Formula; System; Method; Remark; Distance from the attacked Si to the leaving C [Å]; Distance from the attacked Si to the molecule's F [Å]; Distance from the molecule's F to the transferred H [Å]; Distance from the leaving C to the transferred H [Å]
hydrogenated amorphous silicon carbonitride (SiCN:H) with 39% H (modelled as Si36N22C28H54); reaction Si-CH3 + HF → Si-F + CH4 of one molecule with one Si-CH3 bond, at one 1.87 Å bond picked as typical, with the attacked Si bonded to 2 N and 2 C, and the leaving C to 3 H and 1 Si at angles of 107°, 111° and 115° to the bond, with the molecule beside it, before it reacts; r2SCAN+rVV10; the glass is a bond-switching model; 1.87; 3.09; 1.01; 2.51